Ge2Bi2Te5 (No. 8)
functional: r2SCAN
remark: doubtful: the gap is so narrow that the bands may be inverted
mean electron effective mass: 0.10 m_e

LuAl3O6 (No. 146), +1.6% axial strain along [1-100] at fixed cross-section
functional: PBE
mean electron effective mass: 0.37 m_e

Cu2In2S3Se (C2)
functional: PBE+D4+U
mean electron effective mass: 0.09 m_e

Pb2ZrHfO6 (No. 99)
functional: PBE
mean electron effective mass: 0.34 m_e

ScBN2 (No. 8)
functional: r2SCAN
mean electron effective mass: 1.01 m_e

rock-salt LiBr, at 0.5 GPa
functional: PBE+D3(BJ)
mean electron effective mass: 0.35 m_e

ferroelectric LiNbO3 (No. 161), uniaxial [1-100] strain of -2%
functional: r2SCAN
remark: doubtful
mean electron effective mass: 1.41 m_e

ordered ZrS1.5Se0.5 (No. 156)
functional: LDA
mean electron effective mass: 0.66 m_e

Sr2SnZrO6 (No. 87)
functional: PBEsol
mean electron effective mass: 0.52 m_e

Ta3N5 (Imm2), +3% biaxial strain in the (001) plane, other dimensions held
functional: LDA
mean electron effective mass: 0.45 m_e

ThO2 (Fm-3m), -2% biaxial strain in the (001) plane
functional: PBEsol+D3(BJ)-ATM
remark: doubtful
mean electron effective mass: 1.35 m_e

PbPtHfO4 (I4mm)
functional: PBE
mean electron effective mass: 0.34 m_e

Rb2TaNbO6 (P4/mmm)
functional: PBE
remark: doubtful
mean electron effective mass: 0.41 m_e

Ga2Al2SnO8 (C2/m), +3% uniaxial strain along [001], other dimensions held
functional: revPBE
mean electron effective mass: 0.30 m_e

GeSi2O6 (No. 21), under biaxial strain of -1% in the (001) plane
functional: PBE
mean electron effective mass: 0.54 m_e

InAl3P2As2 (No. 25), uniaxial [100] strain of +0.8%
functional: PBEsol+D3
mean electron effective mass: 0.32 m_e

GeBiSbTe4, sheet
functional: LDA
mean electron effective mass: 0.11 m_e

RbBr2I (No. 123)
functional: PBE
remark: doubtful
mean electron effective mass: 0.17 m_e

MgGeO2 (No. 129)
functional: rVV10
remark: doubtful
mean electron effective mass: 0.49 m_e

zinc-blende AlAs (F-43m), +1.6% biaxial strain in the (110) plane, other dimensions held
functional: GLLB-SC
remark: doubtful
mean electron effective mass: 0.33 m_e
observed: unstrained AlAs (F-43m): electron mass = 0.71 m_e (density-of-states, X minimum)

CuInW2O8 (No. 3)
functional: LAK
mean electron effective mass: 2.23 m_e

Mg2ZnO3 (No. 164), uniaxial [1-100] strain of +0.8%
functional: PBE
mean electron effective mass: 0.30 m_e

ordered Hf0.5Zr0.5O2 (No. 7), under biaxial strain of -2% in the (100) plane
functional: LDA
mean electron effective mass: 1.74 m_e

SnSb2Te4, sheet, +3% in-plane biaxial strain
functional: GLLB-SC
mean electron effective mass: 0.11 m_e

orthorhombic SrH2, under biaxial strain of -1.2% in the (001) plane
functional: WC
mean electron effective mass: 0.56 m_e

InLi7O4 (No. 12)
functional: PBE
mean electron effective mass: 0.66 m_e

HfZrTi2O8 (P2), +0.5% uniaxial strain along [010]
functional: r2SCAN
mean electron effective mass: 2.30 m_e

Ba2AlTaO6 (No. 225)
functional: PBEsol
mean electron effective mass: 0.84 m_e

Mg3MnO4 (No. 221), under biaxial strain of -2% in the (001) plane
functional: PBEsol
mean electron effective mass: 0.34 m_e

ordered ZnS0.6Se0.4 (No. 160), at 2 GPa
functional: PBEsol
mean electron effective mass: 0.15 m_e

InGaAl2Se6 (No. 6), under +3% shear between [001] and [010]
functional: PBEsol
mean electron effective mass: 0.19 m_e

ScBi2FeO6 (No. 146)
functional: PBEsol
remark: doubtful
mean electron effective mass: 3.40 m_e